Calculated properties

Crystal & System & Functional & Remark & Quadrupole coupling C_Q of ¹⁷O [MHz] \\
\hline
a-In-Zn-O (cation ratio In:Zn = 5:1) & O atom (bonded to 4 In at 2.08 to 2.29 Å), defect-free quenched configuration #7 & r²SCAN with semicore states & such values missed their lab check; a learned potential made the glass & 1.96 \\
a-In-Ga-O (cation ratio In:Ga = 1:5) & O atom (bonded to 3 Ga; 2.72 Å from the defect) at an O vacancy holding one H (charge +1; as H on metal; the missing O was bonded to 3 Ga; nearest metals Ga at 1.8 Å, Ga at 1.9 Å, Ga at 2.2 Å, Ga at 3.6 Å and Ga at 3.8 Å) & HSE06 on r²SCAN geometries & such values missed their lab check; a learned potential made the glass & 4.92 \\